Computed values

MnCl₂(101̄4) surface, reaction Mn(N2H4)* + N2H4(g) → Mn(N2H4)2* at a top Mn atom (originally bonded to 5 Cl), 1.58 nm² cell
functional: HSE06-D3(BJ)//r²SCAN+rVV10
remark: not checked against measurements
reaction energy of the ligand's uptake: -1.44 eV

ScF3(100) at its sixfold site, reaction Sc* + NH3(g) → Sc(NH3)* at a top Sc atom (originally bonded to 6 F), 1.62 nm² cell
functional: r²SCAN+rVV10
remark: not checked against measurements; a state may be metastable
reaction energy of the ligand's uptake: -1.33 eV

α-AlF₃(011̄2) at its sixfold-coordinated site, reaction Al* + N2H4(g) → Al(N2H4)* at a top Al atom (originally bonded to 6 F), 1.92 nm² cell
functional: HSE06-D3(BJ)//r²SCAN+rVV10
remark: not checked against measurements; a state may be metastable
reaction energy of the ligand's uptake: -2.44 eV

(111) crystal plane of beta-phase PbF₂, as a surface, reaction PbBr* + F* + SiBr4(g) → PbBr2* + SiFBr3(g) at a top Pb atom (originally bonded to 7 F), 1.35 nm² cell
functional: rev-vdW-DF2//r²SCAN+rVV10
remark: not checked against measurements; may include a rearrangement of the surface
reaction energy of the ligand's uptake: -0.78 eV